First-principles data

formula  space group  case  theory  remark  result
Al2Cu  #140  N bound to the Cu vacancy, N coordinated by 4 Al  r2SCAN meta-GGA  not checked against measurements  binding energy of interstitial N to the vacancy (positive if they attract, without zero-point energy) 0.25 eV; binding energy of interstitial N to the vacancy (positive if they attract, with zero-point energy) 0.25 eV
TiSi  Pnma  N trapped at a vacancy of Si, N next to 5 Ti  r2SCAN+rVV10 on rescaled r2SCAN geometries  not checked against measurements  binding energy of interstitial N to the vacancy (positive if they attract, without zero-point energy) 2.71 eV; binding energy of interstitial N to the vacancy (positive if they attract, with zero-point energy from r2SCAN) 2.71 eV
Co  Fm-3m  N trapped at a vacancy, ferromagnetic, N next to 5 Co  r2SCAN on rescaled RPBE geometries  not checked against measurements; this functional tends to overestimate metals' moments  binding energy of interstitial N to the vacancy (positive if they attract, without zero-point energy) 0.62 eV; binding energy of interstitial N to the vacancy (positive if they attract, with zero-point energy from RPBE) 0.62 eV
TiAl  P4/mmm  N trapped at a vacancy of Al, N next to 1 Al and 4 Ti  r2SCAN+rVV10 on rescaled r2SCAN geometries  not checked against measurements; run without spin, though r2SCAN would give the crystal moments  binding energy of interstitial N to the vacancy (positive if they attract, without zero-point energy) 0.79 eV; binding energy of interstitial N to the vacancy (positive if they attract, with zero-point energy from r2SCAN) 0.78 eV
Al3Ti  #139  N bound to the Al vacancy, most stable of the nonequivalent Al vacancy sites, N with 3 Al and 2 Ti neighbors  RPBE on rescaled r2SCAN geometries  not checked against measurements  binding energy of interstitial N to the vacancy (positive if they attract, without zero-point energy) 0.97 eV; binding energy of interstitial N to the vacancy (positive if they attract, with zero-point energy from r2SCAN) 0.97 eV
IrSi  #62  N bound to the Si vacancy, N adjacent to 4 Ir, with Ir of the host shifted off the regular lattice sites  r2SCAN+rVV10 on rescaled r2SCAN geometries  not checked against measurements  binding energy of interstitial N to the vacancy (positive if they attract, without zero-point energy) 1.11 eV; binding energy of interstitial N to the vacancy (positive if they attract, with zero-point energy from r2SCAN) 1.13 eV
Cu  #225  one nitrogen atom captured by a single vacancy, N coordinated by 5 Cu  PBEsol on rescaled r2SCAN geometries  not checked against measurements  binding energy of interstitial N to the vacancy (positive if they attract, without zero-point energy) 0.39 eV; binding energy of interstitial N to the vacancy (positive if they attract, with zero-point energy from r2SCAN) 0.40 eV
RhSi  #62  N bound to the Rh vacancy, 3 Si and 1 Rh around the nitrogen atom  r2SCAN meta-GGA  not checked against measurements  binding energy of interstitial N to the vacancy (positive if they attract, without zero-point energy) 2.17 eV; binding energy of interstitial N to the vacancy (positive if they attract, with zero-point energy) 2.18 eV
Al3Ru2  #139  N bound to the Ru vacancy, N coordinated by 5 Al  r2SCAN meta-GGA  not checked against measurements  binding energy of interstitial N to the vacancy (positive if they attract, without zero-point energy) 1.11 eV; binding energy of interstitial N to the vacancy (positive if they attract, with zero-point energy) 1.12 eV
AlOs  #221  N bound to the Al vacancy, 2 Al and 3 Os neighbouring N, after migration of one Os from its own sublattice to that of Al  r2SCAN+rVV10 on rescaled r2SCAN geometries  not checked against measurements; the lone vacancy reconstructs, with one Os atom moved from its own site to a site of Al  binding energy of interstitial N to the vacancy (positive if they attract, without zero-point energy) 0.78 eV; binding energy of interstitial N to the vacancy (positive if they attract, with zero-point energy from r2SCAN) 0.78 eV
Ir  #225  one nitrogen atom captured by a single vacancy, N coordinated by 3 Ir  r2SCAN+rVV10 on rescaled r2SCAN geometries  not checked against measurements  binding energy of interstitial N to the vacancy (positive if they attract, without zero-point energy) 0.92 eV; binding energy of interstitial N to the vacancy (positive if they attract, with zero-point energy from r2SCAN) 0.97 eV
Ni3Si  Pm-3m  N trapped at a vacancy of Si, N next to 1 Si and 4 Ni  r2SCAN meta-GGA  not checked against measurements  binding energy of interstitial N to the vacancy (positive if they attract, without zero-point energy) 1.14 eV; binding energy of interstitial N to the vacancy (positive if they attract, with zero-point energy) 1.16 eV
TaC  #225  N bound to the Ta vacancy, N coordination: 5 Ta, host C off-site  RPBE on rescaled r2SCAN geometries  not checked against measurements  binding energy of interstitial N to the vacancy (positive if they attract, without zero-point energy) 2.85 eV; binding energy of interstitial N to the vacancy (positive if they attract, with zero-point energy from r2SCAN) 2.91 eV
Pt  Fm-3m  N trapped at a vacancy, N next to 4 Pt  RPBE on rescaled r2SCAN geometries  not checked against measurements; run without spin, though r2SCAN would give the crystal moments; a site further from the vacancy may bind it more  binding energy of interstitial N to the vacancy (positive if they attract, without zero-point energy) 0.07 eV; binding energy of interstitial N to the vacancy (positive if they attract, with zero-point energy from r2SCAN) 0.08 eV
Pd2Si  #189  N bound to the Pd vacancy, lowest in energy of the symmetry-distinct Pd sites, N–Si coordination number 2  r2SCAN+rVV10 on rescaled r2SCAN geometries  not checked against measurements  binding energy of interstitial N to the vacancy (positive if they attract, without zero-point energy) 0.60 eV; binding energy of interstitial N to the vacancy (positive if they attract, with zero-point energy from r2SCAN) 0.59 eV
Al2Au  #225  N bound to the Au vacancy, N coordinated by 4 Al  r2SCAN meta-GGA  not checked against measurements  binding energy of interstitial N to the vacancy (positive if they attract, without zero-point energy) 2.46 eV; binding energy of interstitial N to the vacancy (positive if they attract, with zero-point energy) 2.46 eV